Simulation summary

Within r2SCAN+rVV10 with HSE06 band edges, a CuGaS2 (110) [I-42d]/NaTmS2 (10-14) [R-3m] stack (remark: 4f levels left out) is found to have a valence offset (film less substrate) of 1.35 eV and a conduction offset (film less substrate) of 0.370 eV. Within r2SCAN+rVV10 with HSE06 band edges, PdBi2/monolayer SnO (remark: this method failed a lab check: a barrier's change between two contacts, against spectra) is found to have an electron barrier of 1.50 eV and a hole barrier of 2.49 eV. Within r2SCAN+rVV10 with HSE06 band edges, Ir3Si (001) [I4/mcm] deposited on La2O3 (01-11) [P-3m1] (remark: this method failed a lab check: a barrier's change between two metals on one substrate) is found to have an electron barrier of 2.91 eV and a hole barrier of 2.36 eV. Within r2SCAN+rVV10, monoclinic Sc5HfN5 (C2/m) is found to have a work of adhesion to MgO(001) by r2SCAN+rVV10 of 2.32 J/m². Within r2SCAN+rVV10 with HSE06 band edges, a SnO/MoSi2N4 heterobilayer (remark: this method failed a lab check: barrier for holes) is found to have a hole barrier from the lower sheet into the upper of 0.0803 eV. Ag (111) [Fm-3m] deposited on CaCl2 (010) [Pnnm] was studied in r2SCAN+rVV10 with HSE06 band edges (remark: this method failed a lab check: a barrier's change between two metals on one substrate), where its electron barrier equals 3.12 eV and its hole barrier equals 3.93 eV. Within r2SCAN+rVV10, the Ni3Si (100) [Pm-3m]/CdAs2O6 (10-10) [P-31m] interface, fit 2 is found to have a shortest distance across of 1.90 Å and an interface dipole of -2.03 eV. the MoP (10-11) [P-6m2]/TiS2 (0001) [P-3m1] interface was studied in r2SCAN+rVV10 (remark: this method failed a lab check: work of separation), where its work of separation equals 1.43 J/m². Within r2SCAN+rVV10, the ZrO2 (100) [P4_2/nmc]/BP (110) [F-43m] interface is found to have a work of separation of 1.32 J/m², a shortest distance across of 1.39 Å and an interface dipole of -1.64 eV. Within DFT (r2SCAN), the Sb/In2AsP (110) interface is found to have an interface energy of 0.562 J/m². Within r2SCAN+rVV10, the BaPdS2 (010) [Cmcm]/WSe2 (0001) [P6_3/mmc] interface is found to have a work of separation of 0.433 J/m², a shortest distance across of 3.48 Å and an interface dipole of -0.590 eV. Within r2SCAN+rVV10, the YB12 (110) [Fm-3m]/Cr2O3 (01-12) [R-3c] interface is found to have a shortest distance across of 1.44 Å and an interface dipole of 1.52 eV.